DFT results

According to PBEsol, an NbOI2-type monolayer of NbOI2 (at +4% biaxial strain, in a form with the cell's two metals shifted opposite ways, on the polar form's lattice) (remark: not checked against measurements) has an E_tot − E_tot(polar) of 11.51 meV per 8-atom cell.